DFT results

With ωB97M-V/SMD//B3LYP-D4, we obtain for HF2⁻-mediated W–O bond breaking with NH4⁺ participation in the WO3 model compound WO2(OH)-OWO2OH in water (explicit solvation by 3 extra waters, 1 molar etchant in preassociated form, bond from metal to entering group formed first) (remark: this method missed its lab check; includes the metal's uptake of water; the metal may hold too few waters; forms with a further bridge, which can be much lower, were left out) an electronic energy of the first transition state (W–F bond formation with hydrogen transfer) with respect to the isolated reactants of -122.3 kJ mol⁻¹, a ΔE_elec of Int1 (incoming non-aqua ligand coordinated to the metal, bond not yet cleaved) relative to infinitely separated reactants of -169.1 kJ mol⁻¹, a relative electronic energy of TS2 (W-F forming and H transfer) vs. separated reactants of -125.3 kJ mol⁻¹, an electronic energy, with respect to the isolated reactants, of the second intermediate with the bond unbroken and a new group other than H2O bound to the metal centre of -199.2 kJ mol⁻¹ and an electronic energy change from the isolated reactants to the product complex of -157.4 kJ mol⁻¹. With ωB97M-V/SMD//B3LYP-D4, we obtain for the cleavage of the Y–O bond by H2O2 (O–O bond retained) in water for the YF2(H2O)-OY(OH)2(H2O) cluster model of Y2O3 (3 added explicit waters, c(etchant) = 1 mol/L, via initial addition of the new group to the metal) (remark: this method missed its lab check; includes the metal's uptake of water; the metal may hold too few waters; forms with a further bridge, which can be much lower, were left out) an electronic energy of the first transition state (Y-O bond formation) relative to the separated reactants of -146.2 kJ mol⁻¹, a ΔE_elec of Int1 (incoming non-aqua ligand coordinated to the metal, bond not yet cleaved) relative to infinitely separated reactants of -156.4 kJ mol⁻¹, a relative electronic energy of TS2 (H transfer, separated reactants as zero) of -150.8 kJ mol⁻¹, an electronic energy, with respect to the isolated reactants, of the second intermediate with the bond unbroken and a new group other than H2O bound to the metal centre of -162.2 kJ mol⁻¹ and a ΔE(TS3, H transfer) relative to isolated reactants of -159.1 kJ mol⁻¹.